DFT results

coherently strained Si0.5Ge0.5 on (001) silicon, Ge atom (bonded to 1 Si at 2.42 Å and 2 Ge at 2.48 to 2.53 Å; 2.0 Å from the defect's centre; 1.8 Å into the Si0.5Ge0.5 from the interface) at a Si vacancy (charge -2; 0.7 Å into the Si0.5Ge0.5 from the interface) in a stack; PBEsol ΔSCF on HSE06 geometries (remark: atoms' shifts narrowly missed their lab check; one small model of the interface; not converged with the cell's size); Ge 2p core-level shift relative to the same atom in the defect-free structure: -0.89 eV; initial-state Ge 2p binding energy shift relative to the same atom in the defect-free structure: -0.79 eV